DFT results

When a Sn substitutional on P (Sn_{P}) in KTiPBr2 (No. 187) (substituted fraction x = 1/7) is calculated with r²SCAN, the substitution energy is 0.69 eV.
We ran LDA on a VSiC2(11-20) slab (No. 156) (6.2 Å thin film) (remark: doubtful: it includes the strain energy of another functional's geometry) and found that its surface energy is 2.63 J/m².
We ran SevenNet-0 (machine-learned potential) on a hcp Cd(0001) slab (13.2 Å thin film) and found that its surface energy is 0.30 J/m². In the lab, Cd (phase not stated) shows a mean surface energy of 0.67 J/m² (573 K).
When a neutral Ru vacancy (next to 8 Al, 1 Pt and 5 Ru) in Ru2Pt2NiAl5 (P4mm) (40-atom cell, from the pure elements) is calculated with GGA-PBE, the formation energy is 1.50 eV.